First-principles data

- aqueous [Sn(C₂O₄)(H₂O)₂] complex, distorted seesaw, singlet, ligand bound by 2 carboxyl O; ligand, in any protonation state: oxalate: B3LYP-D4/C-PCM with no outer waters highest ν_harm 3821 1/cm
- β-Si3N4 (P63/m), C on N's site next to C on Si's site, charge -1, Cs symmetry: RPBE at r²SCAN's lattice (remark: further local modes may be missing) C-C bond distance at the defect site 1.377 Å
- W (Im3̄m), free-standing 0.22 nm thick (110) film, thickness of 1 atomic plane: PBEsol on rescaled r²SCAN geometries density of states at the Fermi level 1.78 states/(eV atom)
- α-cristobalite SiO2(101) with 4.9 single silanols per nm², band of the torsion of OH bonded to Mo (one mode per cell) at the reacting site after the step O-MoCl4* + H2O + H2O → O-MoCl3(OH)* + HCl + H2O (earlier: MoCl5 binds at O-H and loses Cl as HCl), 1.6 nm² cell: rev-vdW-DF2 (remark: not checked against measurements; the product may have lower forms) IR intensity per cell from the dynamic dipole normal to the surface 47 km/mol
- Ir(111)-(2×2)-O (θ = 1/4, fcc sites), surface O atom (bonded to 3 Ir, and to Al of the adsorbate; 0.1 Å above the adsorbate-free surface's top heavy atom) beside intact adsorbed AlMe2(OiPr), areal coverage of 0.98 per square nanometer: r²SCAN ΔSCF on r²SCAN+rVV10 geometries (remark: its lab check passed, but had no case like this; at best metastable, as a reacted form is lower) O 1s core-level binding energy relative to E_F (calibrated against one experimental peak) 530.47 eV
- ordered Hf₀.₅Zr₀.₅O₂ (Cmmm), Zn replacing Zr: DFT (r2SCAN) N_unpaired (q = +3) 1, N_unpaired (q = +2) 0.0, N_unpaired (q = -1) 1, N_unpaired (q = -2) 0.0, local magnetic moment on the Zn atom in charge state +3, within its PAW sphere 0.01 μ_B
- pair of neutral Si atoms in vacuum, energetically most favorable electronic state identified: scalar-relativistic r²SCAN HOMO energy at 0.125 Å -3.97 eV, HOMO energy at 0.15 Å -4.34 eV, HOMO energy at 0.2 Å -5.17 eV, HOMO energy at 0.25 Å -5.94 eV, HOMO energy at 0.3 Å -6.09 eV, HOMO energy at 0.35 Å -5.25 eV
- individual Ag atom on a free-standing 1H-MoS₂ membrane with a defect cut from its upper face by removing one Mo and three S atoms bonded to it: rev-vdW-DF2 on r²SCAN+rVV10 geometries (remark: the same calculation in r2SCAN+rVV10 missed its lab check) binding energy at the most stable site, relative to the free atom (positive = bound) 2.25 eV, E_TS − E_free atom for penetration through the sheet -1.88 eV, energy at the most stable site relative to an adatom on the pristine sheet -1.54 eV, energy relative to an adatom on the pristine sheet at the transition state for passing through -1.17 eV
- MoSi₂ (I4/mmm), C11b crystal, stretched equibiaxially in the (001) plane, thickness unconstrained: DFT (r2SCAN) ΔV/V_0 at 0.8% biaxial strain 1.3 %, ΔV/V_0 at 2% biaxial strain 3.4 %, ΔV/V_0 at 4% biaxial strain 6.9 %, ΔV/V_0 at 6% biaxial strain 10.5 %, ΔV/V_0 at 8% biaxial strain 14.2 %, ΔV/V_0 at 10% biaxial strain 18.0 %
- gaseous GaMeI⁻, singlet, anion of: iodo(methyl)gallium: ωB97X-D3(BJ) q_Hirshfeld(Ga) -0.12 e, Hirshfeld fragment charge of the CH3 ligand -0.37 e, q_Hirshfeld(I) -0.51 e
- C₂H₂ adsorbate on γ-phase TiAl(110) with Al termination: detailed balance with unit sticking on r²SCAN+rVV10//rev-vdW-DF2 (remark: the same calculation in rev-vdW-DF2 missed its lab check on binding energies; the slab's lower magnetic state isn't used) base-10 logarithm of the desorption rate constant in s⁻¹ at 200 °C -13.0, base-10 logarithm of the desorption rate constant in s⁻¹ at 300 °C -7.8, base-10 logarithm of the desorption rate constant in s⁻¹ at 400 °C -4.1
- amorphous Al2O3 with 7.2 OH per nm², reaction O-H* + Ru(EtCp)2 → O-Ru(EtCp)* + EtCpH (Ru(EtCp)2 = bis(ethylcyclopentadienyl)ruthenium) at a full inhibitor layer of ethanol (bound by EtOH + OH* → C2H5O* + H2O; 5.4 per nm²), 1.11 nm² cell: rev-vdW-DF2//r²SCAN+rVV10 (remark: not checked against measurements; one patch of a glass that a learned potential made; the slab has a lower form) reaction energy to the fully separated products, referenced to the separated reactants 2.83 eV
- Sc-doped wurtzite AlN with Sc on 4.17% of cation sites, unstressed, disorder represented by a single Al₄₆Sc₂N₄₈ quasirandom cell: r²SCAN+rVV10 ε_11^S (static, ⊥ c) 7.97, κ_33 (static, fixed strain) 9.52
- monoclinic ZrO₂ (P2₁/c), Os replacing Zr, N↑ − N↓ equivalent to 1 μB at q = -3 and 0 μB at q = -4, higher-lying local minimum at q = -3: DFT (r2SCAN) (remark: one charge is never the lowest (negative U)) ΔQ (-3/-4) 1.82 amu^½ Å, maximum displacement of any atom between the q = -3 and q = -4 geometries 0.13 Å
- amorphous In-Ga-O with In:Ga = 1:2, O atom (bonded to 2 In and 2 Ga; 3.89 Å from the defect) at interstitial H (charge -1; as a hydroxyl; nearest metals In at 2.6 Å, In at 2.7 Å, Ga at 2.9 Å, Ga at 3.0 Å and Ga at 3.2 Å): DFT (r2SCAN) (remark: not checked against measurements; a learned potential made the glass; metals trap two of the electrons, and in HSE06 such forms are almost never as stable as charge +1; includes a lasting rearrangement of the glass; without the cell's charged background, about 0.2 eV higher per unit of positive charge; with the core hole its sign may differ) initial-state oxygen 1s core-electron binding energy minus its mean value in the film without defects -0.03 eV, defect-induced initial-state shift in the O 1s binding energy of the same atom 0.11 eV
- an adatom of Na on free-standing monolayer h-BN: rev-vdW-DF2 (remark: a further charge may be stable) q at E_F = E_VBM + E_g/2 0.00 e
- diamond cubic Si, complex of a substitutional Au atom and a substitutional B atom, charge +1, spin 1/2, about C3v symmetry, nucleus: Si with 3 Si at 2.35 to 2.37 Å and 1 Au at 2.51 Å, 4.09 Å from the atom with the most spin, mean of 3 alike: r²SCAN on HSE06 geometries (remark: sensitive to the k-mesh) local spin population from Voronoi analysis 0.043 electrons
- SiO₂ on the polar planes of SiC (4H polytype), Si atom (bonded to 4 C at 1.79 to 1.92 Å; 1.8 Å from the defect's centre; 1.4 Å into the 4H-SiC from the interface at the C face (000-1) of 4H-SiC) at a C dangling bond (backed by three Si) (charge -1; 0.8 Å into the 4H-SiC from the interface at the C face (000-1) of 4H-SiC) in a stack: r²SCAN ΔSCF on HSE06 geometries (remark: atoms' shifts narrowly missed their lab check; one small model of the interface; the frozen core made Si's shifts 12% too large in test molecules) Si 2p core-level shift relative to the mean binding energy inside defect-free 4H-SiC -1.01 eV
- an adlayer of atomic F on Si/Ti-terminated C54-TiSi2(131) (axes a < b < c), 1.11 nm² cell: harmonic free energies on optB88-vdW//rev-vdW-DF2 (remark: not checked against measurements; rough, and ignores reactions; a lower bound, as no denser layer was counted) steady coverage at thermodynamic equilibrium under 10 Pa F₂ at 200 °C 18.1 per nm², steady coverage at thermodynamic equilibrium under 10 Pa F₂ at 300 °C 18.1 per nm², steady coverage at thermodynamic equilibrium under 10 Pa F₂ at 400 °C 18.1 per nm²
- gaseous MoO2Cl2(NMe3), name: dichlorodioxo(trimethylamine)molybdenum: r²SCAN-D4//ωB97X-D3(BJ) (remark: not checked against measurements) IP_vert 9.97 eV, IP_ad (cation is a complex of weakly interacting fragments) 7.91 eV, electron affinity at the fixed neutral geometry 1.45 eV, adiabatic electron affinity (EA_a) 2.06 eV, vertical detachment energy (VDE) of the anion 2.29 eV
- gas-phase reaction ZnCl(OMe) → Zn(OMe) + Cl: r²SCAN-D4//PBE0-D3(BJ) bond-breaking enthalpy at 298 K 430.0 kJ/mol
- a single Mo adatom on Ru(0001) with Mo in a quarter of its top layer: RPBE (remark: not checked against measurements; the added element's arrangement is assumed) activation energy for adatom hopping along the easiest direction 0.894 eV
- interstitial C in the Rh(110) subsurface, C coverage of 1.6 atoms/nm², most favorable site at most 2.15 Å beneath the surface: rev-vdW-DF2 frozen-host frequency of the lowest-lying of the three vibrational modes of the carbon atom 525 1/cm, median of the three carbon vibration frequencies in the rigid-lattice approximation 535 1/cm, highest of the three C normal-mode frequencies in a rigid host 574 1/cm
- F-loss channel forming SF₂⁻ in DEA to gaseous SF₃: r²SCAN-D4//ωB97X-D3(BJ) (remark: not checked against measurements) 0 K thermochemical threshold energy 1.17 eV
- Ta (Im3̄m), substitutional Au atom: PBEsol + defect scattering theory residual resistivity per atomic percent in the dilute limit 3.66 μΩ cm per at.%
- reaction Ir(acac)(CO)2(g) + Al(C2H5)3(g) → IrAl(s) + CH3C(O)CHCCH2(g) + 3 C2H4(g) + 2 CO(g) + H2(g) + H2O(g), acac: acetylacetonate: ωB97M(2) with measured sublimation enthalpies and rev-vdW-DF2's formation energy of the solid (remark: the same calculation in ωB97M-V missed its lab check) ΔH(298 K) of reaction 3.68 eV
- H2O/2OH defect from one additional water molecule in reduced-density a-InGaZnO₄ (5.53 g/cm³), at a site beside a void where it rests at charge 0 as two hydroxyls, with O bonded to Ga at 1.87 Å, Zn at 1.94 Å, and O bonded to Zn at 2.02 Å, Zn at 2.02 Å, In at 2.42 Å, Fermi level at the conduction band minimum, against water vapour: DFT (r2SCAN) (remark: a learned potential made the glass; not checked against measurements, and a related check on crystals missed; without dispersion; one site in one model) E_form, charge state 0 -1.51 eV
- amorphous HfO₂ with 6.7 OH/nm², reaction O-[C4H12NSi]* + HfCl4 → O-HfCl3* + [C4H12NSi]Cl at a full inhibitor layer of bis(dimethylamino)dimethylsilane (bound by SiMe2(NMe2)2 + H* → SiC4H12N* + C2H7N; 1.7 per nm²), 1.19 nm² supercell: rev-vdW-DF2//r²SCAN+rVV10 (remark: not checked against measurements; an unconfirmed saddle; one patch of a glass that a learned potential made) energy of the transition state with respect to the separated reactants 1.01 eV, activation barrier from the adsorbed state 2.80 eV
- bixbyite In2O3 (Ia-3), Ti on In's site next to interstitial O, in its lowest form at each charge: hybrid DFT (HSE06) (remark: not checked against measurements) lowest principal value of the force dipole tensor at defect charge q = -1, Fermi level at the top of the valence band (positive when it dilates the crystal) -1.6 eV, middle principal elastic dipole moment at charge -1, Fermi level at VBM (sign convention: positive expands the crystal) 3.9 eV, highest principal component of the elastic dipole tensor, P_max (charge state -1, Fermi level at the valence band maximum, positive for expansion of the host) 8.5 eV
- Ti(NH₃)Cl₄* → Ti(NH₂)Cl₄* + H* on N/Ti-terminated TiN(100): r²SCAN+rVV10//rev-vdW-DF2 (remark: the same calculation in rev-vdW-DF2 missed its lab check; a much lower path may exist) forward barrier E_a,fwd, referenced to the adsorbed reactant 1.78 eV
- xenon–lead neutral-atom pair in isolation, lowest electronic state found, relative to the separated-atom limit: scalar-relativistic r²SCAN (remark: not checked against measurements; lacks spin-orbit coupling, which matters here) V(r = 2 Å) 10.01 eV, V(r = 2.2 Å) 4.897 eV, V(r = 2.4 Å) 2.267 eV, V(r = 2.6 Å) 0.937 eV, V(r = 2.8 Å) 0.292 eV, V(r = 3 Å) 0.002 eV
- amorphous In-Ga-Zn oxide (In:Ga:Zn = 2:2:1), O atom (bonded to 1 In and 2 Ga; 3.40 Å from the defect) at interstitial H (charge +1; as a hydroxyl; nearest metals Ga at 2.3 Å, Ga at 2.5 Å, Zn at 2.6 Å, In at 2.7 Å and Zn at 3.2 Å): DFT (r2SCAN) (remark: not checked against measurements; a learned potential made the glass; without the cell's charged background, about 0.2 eV higher per unit of positive charge; with the core hole its sign may differ) initial-state oxygen 1s core-electron binding energy minus its mean value in the film without defects -0.15 eV, defect-induced initial-state shift in the O 1s binding energy of the same atom 0.06 eV